{"formula": "BeZnCd4Te6", "sg": "Cm", "xc": "PBEsol", "remark": "doubtful", "mean clamped-ion dielectric constant": 8.507, "direction-averaged n(0)": 2.917}
{"formula": "AgCuSc2S4", "sg": "I-42m", "xc": "PBEsol", "mean clamped-ion dielectric constant": 7.817, "direction-averaged n(0)": 2.796}
{"formula": "cadmium monosulfide", "sg": "P42/mnm", "case": "-3.6% [110] uniaxial strain, lateral dimensions fixed", "xc": "r2SCAN+D4", "mean clamped-ion dielectric constant": 5.181, "direction-averaged n(0)": 2.276, "lab value": "unstrained CdS (P63mc): refractive index = 2.48 (at 630 nm); unstrained CdS (wurtzite, P63mc): electronic permittivity = 5.31"}
{"formula": "ScInSe3", "sg": "P21/m", "xc": "PBEsol", "remark": "doubtful", "mean clamped-ion dielectric constant": 8.270, "direction-averaged n(0)": 2.876}
{"formula": "Na4Be4AsP3", "sg": "I4mm", "xc": "AM05", "mean clamped-ion dielectric constant": 7.710, "direction-averaged n(0)": 2.777}
{"formula": "BeMg3Te4", "sg": "P-43m", "xc": "PBEsol", "mean clamped-ion dielectric constant": 6.127, "direction-averaged n(0)": 2.475, "birefringence (ne − no)": 0.000}
{"formula": "ZrTiGe2O8", "sg": "Immm", "xc": "r2SCAN", "mean clamped-ion dielectric constant": 4.925, "direction-averaged n(0)": 2.219}
{"formula": "RbLaSnBr6", "sg": "P312", "case": "biaxially strained by -1% in the (11-20) plane", "xc": "r2SCAN", "mean clamped-ion dielectric constant": 3.214, "direction-averaged n(0)": 1.793}
{"formula": "RbScGeBr2Cl4", "sg": "C2", "xc": "r2SCAN", "mean clamped-ion dielectric constant": 3.213, "direction-averaged n(0)": 1.792}
{"formula": "RbNaMg2As2", "sg": "P4mm", "xc": "PBEsol", "remark": "doubtful", "mean clamped-ion dielectric constant": 7.868, "direction-averaged lattice contribution to the thermal conductivity at 300 K [W/(m·K)]": 1.453, "phonon thermal conductivity κph in the plane normal to c at 300 K [W/(m·K)]": 1.943, "κL along the c axis at 300 K [W/(m·K)]": 0.472, "direction-averaged lattice contribution to the thermal conductivity at 300 K with every element isotopically pure [W/(m·K)]": 1.475, "direction-averaged n(0)": 2.805}
{"formula": "FrRbLuInI6", "sg": "F-43m", "xc": "r2SCAN+D4", "mean clamped-ion dielectric constant": 3.927, "direction-averaged n(0)": 1.982, "birefringence (ne − no)": 0.000}
{"formula": "Rb2CsNbSe4", "sg": "I-42m", "xc": "PBEsol", "mean clamped-ion dielectric constant": 3.416, "direction-averaged n(0)": 1.848, "birefringence (ne − no)": -0.059}